trigonal GeSiCSn (P3m1), V_{Sn}^0 defect (site 2 of 3), pure-element reservoirs, 36-atom supercell by MACE-MPA-0 (machine-learned potential) -> formation enthalpy -1.0 eV
W3MoO12 (P4), neutral O vacancy (site 5 of 6), 32-atom cell by PBE -> total spin moment m_s of the cell 0.000 μB, highest spin magnetic moment among all atomic sites 0.000 μB
lead tin sulfide (PbSnS3), two-dimensional structure by rev-vdW-DF2 (remark: doubtful) -> VBM depth below vacuum 6.7 eV
WGeSi (Cmcm), (001) surface, 11.6 Å film by PBE -> density of states within about 0.2 eV of the Fermi energy 0.626 states/eV per atom